First-principles data

When PS [Pbcn] is calculated with r²SCAN+D4, the formation energy from the elements is -0.11 eV/atom. Experiment gives P4S4 (phase not stated) a formation enthalpy of -170.5 kJ/mol (298 K).
When CaFe2P2 [I4/mmm] is calculated with DFT (PBEsol), the formation energy from the elements is -0.95 eV/atom.
We ran DFT (r2SCAN) on Hf2TcSi2 [P4/mbm] and found that its formation energy from the elements is -0.85 eV/atom.
We ran hybrid DFT (HSE06) on chalcopyrite CuBSe2 and found that its formation energy from the elements is -0.24 eV/atom.